Calculated properties

bare TaN(100) (cubic, distorted), MoO2Br2 adsorbed, supercell area of 1.54 nm²
functional: r2SCAN+rVV10
remark: the ideal slab's distortion is peculiar to this cell
shortest distance from the molecule's O to the surface's Ta: 1.90 Å
shortest distance from the molecule's Mo to the surface's N: 2.14 Å
shortest distance from the molecule's Br to the surface's Ta: 2.66 Å
elongation of the molecule's most stretched Mo-O bond on adsorption: 16 %
net Bader charge of the adsorbed molecule: -1.88 e